{"formula": "CuPdPtS3", "sg": "#115", "xc": "r2SCAN", "calculated electronic band gap [eV]": 0.00}
{"formula": "NaBrF2", "sg": "#166", "xc": "HSE06", "calculated electronic band gap [eV]": 3.07}
{"formula": "ordered Mg0.75Cd0.25S", "sg": "#31", "xc": "HSEsol", "calculated electronic band gap [eV]": 3.81}
{"formula": "Li2BO2", "sg": "C2/m", "xc": "HSE06", "calculated electronic band gap [eV]": 3.99}
{"formula": "Hg2TaBr6", "sg": "P-1", "xc": "HSE06", "calculated electronic band gap [eV]": 1.76}
{"formula": "Cs2AgTaSe4", "sg": "#5", "xc": "DD-r2SCANH with spin-orbit coupling", "calculated electronic band gap [eV]": 3.67}
{"formula": "TmFeNi3B4", "sg": "Pmm2", "xc": "PBE", "remark": "4f levels left out", "calculated electronic band gap [eV]": 0.00}
{"formula": "ordered BSe0.2S0.8", "sg": "#2", "xc": "DD-r2SCANH with spin-orbit coupling", "calculated electronic band gap [eV]": 3.60}
{"formula": "KLiSi2O5", "sg": "#4", "xc": "HSE06", "calculated electronic band gap [eV]": 6.67}
{"formula": "Sc3SBr7", "sg": "#156", "xc": "HSE06", "calculated electronic band gap [eV]": 3.64}
{"formula": "BaFeCu2As2", "sg": "#63", "xc": "PBE", "calculated electronic band gap [eV]": 0.00}
{"formula": "TlScTe2", "sg": "#166", "xc": "HSE06", "calculated electronic band gap [eV]": 0.51}
{"formula": "ZnPN", "sg": "#9", "xc": "HSEsol", "calculated electronic band gap [eV]": 3.00}
{"formula": "SmCu2Ge2", "sg": "#139", "xc": "PBE", "remark": "4f levels left out", "calculated electronic band gap [eV]": 0.00}
{"formula": "TaBe4C3", "sg": "R-3m", "xc": "r2SCAN", "calculated electronic band gap [eV]": 0.00}
{"formula": "CaMg3VO5", "sg": "#160", "xc": "r2SCAN", "calculated electronic band gap [eV]": 1.59}
{"formula": "silver fluoride", "sg": "#194", "xc": "HSE06", "calculated electronic band gap [eV]": 1.51, "measured": "AgF (Fm-3m): band gap 2.8 eV"}
{"formula": "Cs5Pt4Tl", "sg": "#111", "xc": "HSE06", "calculated electronic band gap [eV]": 0.74}
{"formula": "Ca2SnBr6", "sg": "#164", "xc": "HSE06", "calculated electronic band gap [eV]": 2.89}
{"formula": "KBe2F5", "sg": "P-3", "xc": "r2SCAN", "calculated electronic band gap [eV]": 8.18}
{"formula": "Co4NiIr", "sg": "#174", "xc": "r2SCAN", "calculated electronic band gap [eV]": 0.00}
{"formula": "SrCdSi2O6", "sg": "#15", "xc": "HSE06", "calculated electronic band gap [eV]": 5.35}
{"formula": "Fe(CN)2", "sg": "P42/mnm", "xc": "r2SCAN", "calculated electronic band gap [eV]": 0.86}
{"formula": "SrBe3O4", "sg": "#190", "xc": "HSE06", "calculated electronic band gap [eV]": 5.75}